1. O4PrV [I4_1/amd]: r²SCAN shifted to the HSE06 gap (remark: 4f levels left out) onset of direct absorption at 1 per μm 4.82 eV, calculated onset above band gap 0.29 eV, onset of direct absorption at 10 per μm 5.24 eV, direct absorption at 589 nm 0.00 per μm, efficiency of an ideal solar cell 0.5 μm thick by direct absorption 0.0 %
2. InO6Pb2Ta [C2/m]: r²SCAN shifted to the HSE06 gap onset of direct absorption at 1 per μm 3.51 eV, calculated onset above band gap 0.18 eV, onset of direct absorption at 10 per μm 4.41 eV, direct absorption at 589 nm 0.00 per μm, efficiency of an ideal solar cell 0.5 μm thick by direct absorption 1.1 %
3. C12H17BrO2 [P-1]: r²SCAN+rVV10 shifted to the HSE06 gap onset of direct absorption at 1 per μm 4.48 eV, calculated onset above band gap 0.05 eV, onset of direct absorption at 10 per μm 6.15 eV, direct absorption at 589 nm 0.00 per μm, efficiency of an ideal solar cell 0.5 μm thick by direct absorption 0.0 %
4. Br6InNaSr2 [R3]: r²SCAN+rVV10 shifted to the HSE06 gap onset of direct absorption at 1 per μm 4.12 eV, calculated onset above band gap 0.01 eV, onset of direct absorption at 10 per μm 4.52 eV, direct absorption at 589 nm 0.00 per μm, efficiency of an ideal solar cell 0.5 μm thick by direct absorption 0.0 %
5. Na2O2Pb [Pbcn]: r²SCAN shifted to the HSE06 gap onset of direct absorption at 1 per μm 3.51 eV, calculated onset above band gap 0.17 eV, onset of direct absorption at 10 per μm 3.65 eV, direct absorption at 589 nm 0.00 per μm, efficiency of an ideal solar cell 0.5 μm thick by direct absorption 1.2 %
6. Cl8Mn2NaTl3 [P-3m1]: r²SCAN+U+rVV10 shifted to the HSE06 gap onset of direct absorption at 1 per μm 4.80 eV, calculated onset above band gap 0.03 eV, onset of direct absorption at 10 per μm 5.42 eV, direct absorption at 589 nm 0.00 per μm, efficiency of an ideal solar cell 0.5 μm thick by direct absorption 0.0 %
7. F5NbORb2 [I4mm]: r²SCAN shifted to the HSE06 gap onset of direct absorption at 1 per μm 6.67 eV, calculated onset above band gap 0.20 eV, onset of direct absorption at 10 per μm 7.61 eV, direct absorption at 589 nm 0.00 per μm, efficiency of an ideal solar cell 0.5 μm thick by direct absorption 0.0 %
8. BKLi2N2 [I4/mmm]: r²SCAN shifted to the HSE06 gap onset of direct absorption at 1 per μm 5.18 eV, calculated onset above band gap 0.75 eV, onset of direct absorption at 10 per μm 5.91 eV, direct absorption at 589 nm 0.00 per μm, efficiency of an ideal solar cell 0.5 μm thick by direct absorption 0.0 %